DFT results

Compound, Space group, System, Theory, Specific surface energy [J m-2]
Ba-Zn-Ga compound BaZnGa, P-6m2, (11-23) surface, r²SCAN, 0.66
MnGaGe, P4/nmm, (100) surface, r²SCAN, 1.04